[r2SCAN+rVV10] coincidence interface of Ir(111) with Ta-terminated WC-type TaN(0001), coincidence-site match of 16:13 surface cells, θ = 13.9°, TaN strain 2.7%, 2.7% (remark: not checked against measurements; an idealized interface): W_sep, cleavage plane in Ir behind its interfacial layer = 4.63 J/m2
[RPBE] coincidence interface of Ir(111) with Al-terminated α-Al2O3(0001), coincidence-site match of 3:1 surface cells, θ = 30°, Al2O3 strain -1.1%, -1.1% (remark: not checked against measurements; an idealized interface): W_sep, cleavage plane in Ir behind its interfacial layer = 4.07 J/m2